Calculated properties

C6H4BCl3N2Te (C2/m); r2SCAN+D3(BJ); average electron effective mass: 2.02 m_e
rhombohedral FeBiO3; vdW-DF-C09; average electron effective mass: 4.01 m_e